Formula, Symmetry, Functional, Remark, Energy of mixing from SrFeO3 and SrAlO3 in the Pm-3m structure [meV/atom]
Sr2AlFeO6, Fm-3m, BEEF-vdW, not the ground state; doubtful: the cell and its end members may not have kept one structure, -19.61